First-principles data

InGaZnO₄ (amorphous, quench rate = 270 K/ps), Zn atom (bonded to 3 O; to 4 O without the defect; 3.05 Å from the defect) at an O vacancy holding one H (charge +1; as H on metal; the missing O was bonded to 2 In and 2 Zn; nearest metals In at 1.9 Å, In at 2.4 Å, Zn at 2.8 Å, Zn at 2.8 Å and Zn at 3.0 Å) by HSE06 on r2SCAN geometries (remark: such values missed their lab check; a learned potential made the glass) → C_Q (e²qQ/h) of ⁶⁷Zn 56.3 MHz